First-principles data

## Zr6Au3C4 [R-3m]
PBEsol results
compression modulus: 175 GPa

## intermetallic Li2Pt3 [P4_332]
r²SCAN results
compression modulus: 158 GPa

## intermetallic LaPtCd2 [Cmcm]
r2SCAN+rVV10 results
compression modulus: 87 GPa

## TaAlB4 [P6/mmm]
r²SCAN results
compression modulus: 239 GPa